DFT results

At the r2SCAN ΔSCF on r2SCAN+rVV10 geometries level, a surface Al atom (bonded to 3 O, and to O of the adsorbate; 0.5 Å above the adsorbate-free surface's top heavy atom) beside reacted EtCOOH (split into C3H5O2 (on Al) and H (on O)) on bare α-Al2O3(0001) (coverage 0.73 per nm²) (remark: its calibration, in a metal, may not carry over; other products may be lower) shows an E_B(Al 2p3/2) (adsorbate-free surface E_vac = 0, calibrated to one experimental line) of 78.76 eV.
At the r2SCAN ΔSCF on r2SCAN+rVV10 geometries level, an Al atom (in CH3AlCl; bonded to C and Cl, and to 2 N of the surface) of the adsorbed product of the step N-H* + AlMe2Cl → N-AlMeCl* + CH4 on AlN(10-10), with one NH2 on each top Al and one H on each top N (coverage 1.08 per nm²) (remark: its lab check passed, but had no case like this; its calibration, in a metal, may not carry over; the product may have lower forms) shows an E_B(Al 2p3/2) (adsorbate-free surface E_vac = 0, calibrated to one experimental line) of 78.03 eV.
According to PBEsol ΔSCF on r2SCAN+rVV10 geometries, a surface Al atom (bonded to 6 Ru and 4 Al, and to Br of the adsorbate; 0.1 Å below the adsorbate-free surface's top heavy atom; one of 2 alike) beside reacted SiBr4 (split into BrSi (on Ru), 2 × Br (on Al and Ru) and Br (on Ru)) on bare RuAl(110) (coverage 1.00 per nm²) (remark: its lab check passed, but had no case like this; its calibration, in a metal, may not carry over; other products may be lower) has an Al 2p3/2 binding energy (referenced to the Fermi level, calibrated to one measured line) of 72.35 eV.
According to PBEsol ΔSCF on r2SCAN+rVV10 geometries, an Al atom (bonded to 3 C, and to N of the surface) of intact adsorbed AlMe3 on TaN(100) (cubic, clean, distorted) (adsorbed at an areal density of 0.65/nm²) (remark: its lab check passed, but had no case like this; the thin slab distorts; the surface is metastable, as it has a lower form; the slab is probably too thin, so it may be 0.4 eV off; its calibration, in a metal, may not carry over) has an Al 2p3/2 binding energy (referenced to the Fermi level, calibrated to one measured line) of 73.67 eV.
At the r2SCAN ΔSCF on r2SCAN+rVV10 geometries level, an Al atom (bonded to 3 C, and to O of the surface) of intact adsorbed AlEt3 on OH-terminated 4H-SiC(0001) (one OH per surface Si atom) (adsorbed at an areal density of 1.02/nm²) (remark: its lab check passed, but had no case like this; an idealized termination; its calibration, in a metal, may not carry over) shows an E_B(Al 2p3/2) (adsorbate-free surface E_vac = 0, calibrated to one experimental line) of 76.96 eV.
At the RPBE ΔSCF on r2SCAN+rVV10 geometries level, a surface Al atom (bonded to 6 Ni and 4 Al, and to O of the adsorbate; level with the adsorbate-free surface's top heavy atom; one of 2 alike) beside intact adsorbed acetone on bare NiAl(110) (coverage 1.08 per nm²) (remark: its lab check passed, but had no case like this; its calibration, in a metal, may not carry over) shows an Al 2p3/2 binding energy (referenced to the Fermi level, calibrated to one measured line) of 72.89 eV.
At the r2SCAN ΔSCF on r2SCAN+rVV10 geometries level, an Al atom (bonded to 3 Br) of gaseous aluminium tribromide (AlBr3) (isolated gas-phase molecule) (remark: its lab check passed, but lacked some of these elements; its calibration, in a metal, may not carry over) shows an Al 2p3/2 ionization potential (IP, relative to vacuum, aligned to one experimental line) of 82.27 eV.
At the HSE06 ΔSCF on r2SCAN+rVV10 geometries level, an Al atom (bonded to 2 C and Cl, and to N of the surface) of intact adsorbed AlMe2Cl on pristine (0001) facet of β-phase Si3N4 (adsorbed at an areal density of 0.67/nm²) (remark: its lab check passed, but had no case like this; the surface is metastable, as it has a lower form; its calibration, in a metal, may not carry over; at best metastable, as a reacted form is lower) shows an E_B(Al 2p3/2) (adsorbate-free surface E_vac = 0, calibrated to one experimental line) of 81.04 eV.
At the r2SCAN ΔSCF on r2SCAN+rVV10 geometries level, an Al atom (bonded to 3 N, and to O of the surface) of intact adsorbed Al(NMe2)3 on Ru(0001) with one hcp-bound O atom per four top-layer Ru atoms (2×2 periodicity) (adsorbed at an areal density of 0.99/nm²) (remark: its lab check passed, but had no case like this; its calibration, in a metal, may not carry over) shows an Al 2p3/2 binding energy (referenced to the Fermi level, calibrated to one measured line) of 73.02 eV.
According to r2SCAN ΔSCF on r2SCAN+rVV10 geometries, an Al atom (in C4H10Al; bonded to 2 C, and to O of the surface) of reacted AlEt3 (split into C4H10Al (on O) and C2H5 (on Si)) on dehydrated amorphous SiO2 with strained, exposed Si sites and 1.4 free OH/nm² (adsorbed at an areal density of 0.69/nm²) (remark: its lab check passed, but had no case like this; one small patch, and a learned potential made the glass; the surface is metastable, as it has a lower form; its calibration, in a metal, may not carry over; other products may be lower) has an E_B(Al 2p3/2) (adsorbate-free surface E_vac = 0, calibrated to one experimental line) of 79.38 eV.
At the PBEsol ΔSCF on r2SCAN+rVV10 geometries level, a surface Al atom (bonded to 6 Al, and to 2 O of the adsorbate; 0.2 Å above the adsorbate-free surface's top heavy atom) beside reacted O3 (split into 3 × O (on Al)) on bare (111)-oriented aluminum surface (adsorbed at an areal density of 0.91/nm²) (remark: its lab check passed, but had no case like this; other products may be lower) shows an Al 2p3/2 binding energy (referenced to the Fermi level, calibrated to one measured line) of 73.53 eV and a binding energy offset of the aluminum 2p3/2 photoemission peak from the substrate's own peak of 0.89 eV.
According to PBEsol ΔSCF on r2SCAN+rVV10 geometries, an Al atom (bonded to 3 Br, and to 3 Cu of the surface) of intact adsorbed AlBr3 on bare Cu(111) (coverage 1.14 per nm²) (remark: its lab check passed, but had no case like this; its calibration, in a metal, may not carry over) has an Al 2p3/2 binding energy (referenced to the Fermi level, calibrated to one measured line) of 73.85 eV.